Simulation summary

| crystal | space group | system | theory | remark | result |
|---|---|---|---|---|---|
| CsRbLi$_2$Br$_4$ | Imm2, #44 | - | DFT (r2SCAN) | - | polycrystalline shear wave velocity 1.477 km s⁻¹; Debye characteristic temperature from elastic data 152.9 K |
| Pd$_4$Au | Immm, #71 | neutral palladium-on-gold antisite defect ($\mathrm{Pd_{Au}}$), 35 atoms/cell | DFT (r2SCAN) | - | electronic density of states near the Fermi level (within about 0.4 eV) 1.538 states/eV per atom |
| In4Sb2Te9 | C2/m | - | PBEsol+D3(BJ) | doubtful: it includes the strain energy of another functional's geometry | enthalpy of mixing ΔH$_{mix}$ from the P$\bar{3}$m1 end members Sb$_2$Te$_3$ and In$_2$Te$_3$ -19.00 meV/atom |
| Ga3AlNAs3 | Pmm2 | neutral Ga-on-Al antisite, 32-atom cell | DFT-PBEsol | - | calculated ε(lowest unoccupied) − ε(highest occupied) 0.000 eV |
| AuBa₈N₂ | #12 | - | optB88-vdW | - | electronic density of states near the Fermi level (within about 0.4 eV) 0.926 states/eV per atom |
| Br₈I₄KRb₃Te₂ | #6 | - | DFT-PBEsol | - | E$_{form}$ -1.1 eV/atom |
| Ta$_3$W$_2$Mo$_2$(010) surface | P$\bar{1}$, #2 | 11.9 Å thick film | r2SCAN+rVV10 | - | work function 4.3 eV |
| Zn4HfSnO8 | P2/m | F substituting for O (next to 2 Sn and 2 Zn), 1 in 16 | DFT (r2SCAN) | - | lattice constant a 5.227 Å; lattice constant b 3.286 Å; unit cell dimension c 9.732 Å; doped-site bond distance d$_{avg}$, averaged over the 4 nearest neighbours 2.259 Å; ΔV$_{atom}$/V$_{atom}$ 2.737 % |
| YSeO$_3$F(001) surface | P2$_1$/c, #14 | 7.0 Å thick film | DFT-PBEsol | - | specific surface energy 0.5 J/m² |
| La$_9$Al$_3$N$_2$ | P$\bar{3}$m1, #164 | cadmium at the aluminum position ($\mathrm{Cd_{Al}}$) (site 2 of 2), substitution level 1/6 | rev-vdW-DF2 | - | electronic density of states near the Fermi level (within about 0.4 eV) 0.868 states/eV per atom |
| InGa$_2$P$_2$As | P3m1, #156 | - | DFT (r2SCAN) | - | lattice constant a 4.012 Å; unit cell dimension c 19.70 Å |
| CsRb$_3$Pd$_2$H$_8$ | P$\bar{4}$, #81 | - | DFT (r2SCAN) | - | E$_{form}$ -0.3 eV/atom |